| compound | symmetry | case | theory | remark | formation energy [eV] |
|---|---|---|---|---|---|
| PdNi3In6 | P3m1 | neutral In vacancy (site 4 of 6), 30-atom cell, from the pure elements | r²SCAN+rVV10+SOC | doubtful | 1.66 |
| HfGe5N8 | R-3m, no. 166 | neutral H at an interstitial site (H(i)), supercell size: 28 atoms, reference: pure elements | DFT-r2SCAN | - | 1.50 |
| HfFeIr2Co2Ga2 | P-4m2 | neutral Hf vacancy, 32-atom cell, from the pure elements | DFT-PBEsol | - | 3.91 |
| Ta4IrCo | P4/mcc, no. 124 | neutral Ta monovacancy (VTa), supercell size: 24 atoms, reference: pure elements | r²SCAN+rVV10 | - | 3.79 |